Simulation summary

r2SCAN meta-GGA gives an In atom (bonded to 6 O; to 5 O without the defect; 3.61 Å from the defect) at an O vacancy (charge +2; the missing O was bonded to 1 In, 1 Ga and 1 Zn; nearest metals Zn at 1.8 Å, Ga at 2.0 Å, In at 2.6 Å, In at 3.3 Å and In at 3.4 Å) in amorphous mixed oxide of indium, gallium and zinc in the atomic proportions 3:1:2 (remark: not checked against measurements; a learned potential made the glass; the structure isn't a minimum in HSE06; without the cell's charged background, about 0.2 eV higher per unit of positive charge; with the core hole its sign may differ) a ΔE_B(In 1s, initial state) with respect to the pristine-film In average of 0.15 eV and a defect-induced initial-state shift in the In 1s binding energy of the same atom of -0.08 eV.
r2SCAN meta-GGA gives an In atom (bonded to 4 O; 2.78 Å from the defect) at interstitial H (charge -1; as H on metal; nearest metals In at 1.9 Å, In at 2.8 Å, In at 2.8 Å, In at 3.1 Å and In at 3.5 Å) in amorphous In2O3 (remark: not checked against measurements; a learned potential made the glass; usually not the lowest form at this charge; without the cell's charged background, about 0.2 eV higher per unit of positive charge; with the core hole its sign may differ) a ΔE_B(In 1s, initial state) with respect to the pristine-film In average of 0.29 eV and a defect-induced initial-state shift in the In 1s binding energy of the same atom of -0.05 eV.
r2SCAN meta-GGA gives an In atom (bonded to 5 O; 3.79 Å from the defect) at interstitial H (charge -1; as H on metal; nearest metals Ga at 1.6 Å, In at 2.1 Å, Ga at 3.0 Å, Ga at 3.1 Å and Ga at 3.4 Å) in a-InGaO (In:Ga = 2:1) (remark: not checked against measurements; a learned potential made the glass; usually not the lowest form at this charge; without the cell's charged background, about 0.2 eV higher per unit of positive charge; with the core hole its sign may differ) a ΔE_B(In 1s, initial state) with respect to the pristine-film In average of -0.03 eV and a defect-induced initial-state shift in the In 1s binding energy of the same atom of -0.04 eV.
r2SCAN meta-GGA predicts that an In atom (bonded to 5 O; 3.56 Å from the defect) at an O vacancy (charge +2; the missing O was bonded to 4 In; nearest metals In at 2.2 Å, In at 2.4 Å, In at 2.5 Å, In at 2.7 Å and In at 3.6 Å) in amorphous mixed oxide of indium, gallium and zinc in the atomic proportions 4:1:1 (remark: not checked against measurements; a learned potential made the glass; without the cell's charged background, about 0.2 eV higher per unit of positive charge; with the core hole its sign may differ) has a ΔE_B(In 1s, initial state) with respect to the pristine-film In average of 0.47 eV and a defect-induced initial-state shift in the In 1s binding energy of the same atom of 0.24 eV.
r2SCAN meta-GGA predicts that an In atom (bonded to 5 O; to 6 O without the defect; 2.62 Å from the defect) at interstitial H (charge -1; as a hydroxyl; nearest metals In at 2.6 Å, In at 2.6 Å, In at 2.6 Å, Ga at 2.7 Å and Zn at 2.9 Å) in amorphous mixed oxide of indium, gallium and zinc in the atomic proportions 5:1:6 (remark: not checked against measurements; a learned potential made the glass; it may ionize in a larger cell; metals trap two of the electrons, and in HSE06 such forms are almost never as stable as charge +1; includes a lasting rearrangement of the glass; without the cell's charged background, about 0.2 eV higher per unit of positive charge; with the core hole its sign may differ) has a ΔE_B(In 1s, initial state) with respect to the pristine-film In average of -0.24 eV and a defect-induced initial-state shift in the In 1s binding energy of the same atom of 0.32 eV.
r2SCAN meta-GGA gives an In atom (bonded to 6 O; 3.55 Å from the defect) at an O vacancy holding one H (charge +1; as H on metal; the missing O was bonded to 3 In; nearest metals In at 2.0 Å, In at 2.0 Å, In at 2.2 Å, Zn at 3.3 Å and In at 3.6 Å) in a-InZnO (In:Zn = 5:1) (remark: not checked against measurements; a learned potential made the glass; without the cell's charged background, about 0.2 eV higher per unit of positive charge; with the core hole its sign may differ) a ΔE_B(In 1s, initial state) with respect to the pristine-film In average of 0.14 eV and a defect-induced initial-state shift in the In 1s binding energy of the same atom of 0.11 eV.
r2SCAN meta-GGA gives an In atom (bonded to 6 O; 3.26 Å from the defect) at interstitial H (charge -1; as a hydroxyl; nearest metals Ga at 2.5 Å, Ga at 2.6 Å, In at 2.7 Å, In at 3.2 Å and Ga at 3.2 Å) in a-InGaO (In:Ga = 1:2) (remark: not checked against measurements; a learned potential made the glass; metals trap two of the electrons, and in HSE06 such forms are almost never as stable as charge +1; without the cell's charged background, about 0.2 eV higher per unit of positive charge; with the core hole its sign may differ) a ΔE_B(In 1s, initial state) with respect to the pristine-film In average of -0.69 eV and a defect-induced initial-state shift in the In 1s binding energy of the same atom of 0.01 eV.
r2SCAN meta-GGA gives an In atom (bonded to 5 O; 2.62 Å from the defect) at two interstitial H from a split H2 (charge 0; as one H on metal and a hydroxyl; the metals nearest to either H are Zn at 1.8 Å, In at 2.0 Å, Zn at 2.5 Å, In at 2.6 Å and In at 2.6 Å) in a-InZnO (In:Zn = 2:1) (remark: not checked against measurements; a learned potential made the glass; with the core hole its sign may differ) a ΔE_B(In 1s, initial state) with respect to the pristine-film In average of 0.29 eV and a defect-induced initial-state shift in the In 1s binding energy of the same atom of 0.17 eV.
r2SCAN meta-GGA gives an In atom (bonded to 6 O; 2.41 Å from the defect) at an O vacancy (charge +2; the missing O was bonded to 3 In and 1 Zn; nearest metals In at 2.1 Å, In at 2.4 Å, In at 2.7 Å, Zn at 2.8 Å and Zn at 3.4 Å) in amorphous mixed oxide of indium, gallium and zinc in the atomic proportions 2:1:3 (remark: not checked against measurements; a learned potential made the glass; includes a lasting rearrangement of the glass; without the cell's charged background, about 0.2 eV higher per unit of positive charge; with the core hole its sign may differ) a ΔE_B(In 1s, initial state) with respect to the pristine-film In average of 0.41 eV and a defect-induced initial-state shift in the In 1s binding energy of the same atom of 0.25 eV.
r2SCAN meta-GGA predicts that an In atom (bonded to 5 O; 2.03 Å from the defect) at an O vacancy (charge +2; the missing O was bonded to 3 In and 1 Ga; nearest metals In at 2.0 Å, In at 2.0 Å, Ga at 2.2 Å, In at 2.6 Å and Ga at 3.7 Å) in a-InGaO (In:Ga = 3:1) (remark: not checked against measurements; a learned potential made the glass; without the cell's charged background, about 0.2 eV higher per unit of positive charge; with the core hole its sign may differ) has a ΔE_B(In 1s, initial state) with respect to the pristine-film In average of 0.07 eV and a defect-induced initial-state shift in the In 1s binding energy of the same atom of 0.10 eV.
r2SCAN meta-GGA predicts that an In atom (bonded to 5 O; to 6 O without the defect; 3.95 Å from the defect) at interstitial H (charge -1; as H on metal; nearest metals Zn at 1.9 Å, In at 1.9 Å, Zn at 2.2 Å, Zn at 2.5 Å and Zn at 3.2 Å) in amorphous mixed oxide of indium, gallium and zinc in the atomic proportions 1:1:4 (remark: not checked against measurements; a learned potential made the glass; usually not the lowest form at this charge; includes a lasting rearrangement of the glass; without the cell's charged background, about 0.2 eV higher per unit of positive charge; with the core hole its sign may differ) has a ΔE_B(In 1s, initial state) with respect to the pristine-film In average of 0.01 eV and a defect-induced initial-state shift in the In 1s binding energy of the same atom of -0.06 eV.
r2SCAN meta-GGA gives an In atom (bonded to 5 O; 3.41 Å from the defect) at interstitial H (charge -1; as a hydroxyl; nearest metals Ga at 2.3 Å, Ga at 2.6 Å, Zn at 2.6 Å, Ga at 2.7 Å and In at 2.9 Å) in amorphous mixed oxide of indium, gallium and zinc in the atomic proportions 3:2:1 (remark: not checked against measurements; a learned potential made the glass; it may ionize in a larger cell; metals trap two of the electrons, and in HSE06 such forms are almost never as stable as charge +1; without the cell's charged background, about 0.2 eV higher per unit of positive charge; with the core hole its sign may differ) a ΔE_B(In 1s, initial state) with respect to the pristine-film In average of 0.33 eV and a defect-induced initial-state shift in the In 1s binding energy of the same atom of 0.17 eV.
r2SCAN meta-GGA gives an In atom (bonded to 5 O; 2.51 Å from the defect) at an O vacancy with one H 4.2 Å away (charge +1; as H on metal; the missing O was bonded to 3 In and 1 Zn; the metals nearest to the vacant site are In at 2.0 Å, In at 2.3 Å, In at 2.5 Å, Zn at 2.6 Å and Zn at 2.6 Å) in a-InZnO (In:Zn = 1:1) (remark: not checked against measurements; a learned potential made the glass; without the cell's charged background, about 0.2 eV higher per unit of positive charge; with the core hole its sign may differ) a ΔE_B(In 1s, initial state) with respect to the pristine-film In average of 0.34 eV and a defect-induced initial-state shift in the In 1s binding energy of the same atom of 0.14 eV.
r2SCAN meta-GGA predicts that an In atom (bonded to 6 O; 2.75 Å from the defect) at interstitial H (charge +1; as a hydroxyl; nearest metals Zn at 2.2 Å, Zn at 2.5 Å, In at 2.7 Å, In at 2.8 Å and Zn at 2.8 Å) in amorphous In-Zn oxide (In:Zn = 1:3) (remark: not checked against measurements; a learned potential made the glass; without the cell's charged background, about 0.2 eV higher per unit of positive charge; with the core hole its sign may differ) has a ΔE_B(In 1s, initial state) with respect to the pristine-film In average of 0.52 eV and a defect-induced initial-state shift in the In 1s binding energy of the same atom of 0.21 eV.
r2SCAN meta-GGA gives an In atom (bonded to 6 O; 3.90 Å from the defect) at interstitial H (charge -1; as H on metal; nearest metals In at 1.7 Å, Ga at 2.7 Å, In at 2.8 Å, Ga at 2.8 Å and Ga at 3.4 Å) in a-InGaO (In:Ga = 1:1) (remark: not checked against measurements; a learned potential made the glass; usually not the lowest form at this charge; without the cell's charged background, about 0.2 eV higher per unit of positive charge; with the core hole its sign may differ) a ΔE_B(In 1s, initial state) with respect to the pristine-film In average of -0.05 eV and a defect-induced initial-state shift in the In 1s binding energy of the same atom of 0.00 eV.
r2SCAN meta-GGA gives an In atom (bonded to 5 O; 3.63 Å from the defect) at an O vacancy holding one H (charge +1; as H on metal; the missing O was bonded to 2 In and 2 Zn; nearest metals Zn at 2.0 Å, In at 2.1 Å, Zn at 2.1 Å, In at 2.5 Å and Zn at 2.9 Å) in amorphous In-Zn oxide (In:Zn = 1:2) (remark: not checked against measurements; a learned potential made the glass; without the cell's charged background, about 0.2 eV higher per unit of positive charge; with the core hole its sign may differ) a ΔE_B(In 1s, initial state) with respect to the pristine-film In average of 0.00 eV and a defect-induced initial-state shift in the In 1s binding energy of the same atom of 0.05 eV.
r2SCAN meta-GGA predicts that an In atom (bonded to 5 O; 3.93 Å from the defect) at an O vacancy (charge 0; the missing O was bonded to 1 In and 2 Ga; nearest metals In at 1.4 Å, Ga at 1.8 Å, Ga at 2.3 Å, In at 3.5 Å and In at 3.5 Å) in amorphous mixed oxide of indium, gallium and zinc in the atomic proportions 3:1:1 (remark: not checked against measurements; a learned potential made the glass; it may ionize in a larger cell; with the core hole its sign may differ) has a ΔE_B(In 1s, initial state) with respect to the pristine-film In average of -0.43 eV and a defect-induced initial-state shift in the In 1s binding energy of the same atom of -0.05 eV.
r2SCAN meta-GGA gives an In atom (bonded to 5 O; 2.28 Å from the defect) at an O vacancy (charge 0; the missing O was bonded to 2 In, 1 Ga and 1 Zn; nearest metals Zn at 1.4 Å, In at 1.8 Å, In at 2.3 Å, Ga at 2.7 Å and Ga at 3.8 Å) in amorphous In-Ga-Zn oxide (In:Ga:Zn = 2:3:1) (remark: not checked against measurements; a learned potential made the glass; with the core hole its sign may differ) a ΔE_B(In 1s, initial state) with respect to the pristine-film In average of 0.26 eV and a defect-induced initial-state shift in the In 1s binding energy of the same atom of 0.20 eV.
r2SCAN meta-GGA gives an In atom (bonded to 5 O; 3.40 Å from the defect) at an O vacancy with one H 3.0 Å away (charge -1; as H on metal; the missing O was bonded to 3 Ga; the metals nearest to the vacant site are Ga at 1.4 Å, Ga at 1.7 Å, Ga at 2.2 Å, Ga at 3.5 Å and Ga at 3.5 Å) in a-InGaO (In:Ga = 1:5) (remark: not checked against measurements; a learned potential made the glass; metals trap two of the electrons, and in HSE06 such forms are almost never as stable as charge +1; includes a lasting rearrangement of the glass; without the cell's charged background, about 0.2 eV higher per unit of positive charge; with the core hole its sign may differ) a ΔE_B(In 1s, initial state) with respect to the pristine-film In average of 0.03 eV and a defect-induced initial-state shift in the In 1s binding energy of the same atom of 0.07 eV.
r2SCAN meta-GGA predicts that an In atom (bonded to 6 O; 3.32 Å from the defect) at an O vacancy with one H 2.6 Å away (charge -1; as H on metal; the missing O was bonded to 3 In; the metals nearest to the vacant site are In at 1.7 Å, In at 1.8 Å, In at 2.3 Å, In at 3.1 Å and Ga at 3.4 Å) in amorphous In-Ga-Zn oxide (In:Ga:Zn = 2:1:1) (remark: not checked against measurements; a learned potential made the glass; it may ionize in a larger cell; metals trap two of the electrons, and in HSE06 such forms are almost never as stable as charge +1; without the cell's charged background, about 0.2 eV higher per unit of positive charge; with the core hole its sign may differ) has a ΔE_B(In 1s, initial state) with respect to the pristine-film In average of -0.47 eV and a defect-induced initial-state shift in the In 1s binding energy of the same atom of -0.10 eV.
r2SCAN meta-GGA gives an In atom (bonded to 5 O; 3.31 Å from the defect) at two interstitial H from a split H2 (charge 0; as one H on metal and a hydroxyl; the metals nearest to either H are In at 1.9 Å, In at 2.0 Å, In at 2.5 Å, In at 2.6 Å and In at 2.7 Å) in amorphous In-Ga-Zn oxide (In:Ga:Zn = 10:1:1) (remark: not checked against measurements; a learned potential made the glass; with the core hole its sign may differ) a ΔE_B(In 1s, initial state) with respect to the pristine-film In average of 0.23 eV and a defect-induced initial-state shift in the In 1s binding energy of the same atom of 0.05 eV.
r2SCAN meta-GGA predicts that an In atom (with a share of the trapped electrons; neighbours O at 2.18, 2.29, 2.35 and 2.51 Å; nearest metal Zn at 2.63 Å; 2.6 Å from the defect) at interstitial H (charge -1; as a hydroxyl; nearest metals Zn at 2.5 Å, In at 2.5 Å, Zn at 2.5 Å, In at 2.6 Å and Zn at 2.6 Å) in amorphous InGaZnO4 (cooled at 3 K/ps) (remark: not checked against measurements; a learned potential made the glass; it may ionize in a larger cell; metals trap two of the electrons, and in HSE06 such forms are almost never as stable as charge +1; includes a lasting rearrangement of the glass; without the cell's charged background, about 0.2 eV higher per unit of positive charge; with the core hole its sign may differ) has a ΔE_B(In 1s, initial state) with respect to the pristine-film In average of 0.26 eV and a defect-induced initial-state shift in the In 1s binding energy of the same atom of -0.07 eV.
r2SCAN meta-GGA gives an In atom (bonded to 5 O; 3.17 Å from the defect) at an O vacancy holding two H (charge 0; as two H on metals; the missing O was bonded to 1 In, 1 Ga and 2 Zn; nearest metals Ga at 1.6 Å, Zn at 1.9 Å, In at 2.5 Å, Zn at 2.7 Å and Zn at 3.4 Å) in amorphous In-Ga-Zn oxide (In:Ga:Zn = 4:2:3) (remark: not checked against measurements; a learned potential made the glass; with the core hole its sign may differ) a ΔE_B(In 1s, initial state) with respect to the pristine-film In average of -0.11 eV and a defect-induced initial-state shift in the In 1s binding energy of the same atom of -0.29 eV.
r2SCAN meta-GGA predicts that an In atom (bonded to 5 O; 3.20 Å from the defect) at an O vacancy with one H 2.6 Å away (charge +1; as H on metal; the missing O was bonded to 1 In and 3 Zn; the metals nearest to the vacant site are Zn at 2.4 Å, Zn at 2.6 Å, Zn at 2.7 Å, In at 2.9 Å and Zn at 3.1 Å) in amorphous In-Zn oxide (In:Zn = 1:5) (remark: not checked against measurements; a learned potential made the glass; includes a lasting rearrangement of the glass; without the cell's charged background, about 0.2 eV higher per unit of positive charge; with the core hole its sign may differ) has a ΔE_B(In 1s, initial state) with respect to the pristine-film In average of -0.04 eV and a defect-induced initial-state shift in the In 1s binding energy of the same atom of 0.04 eV.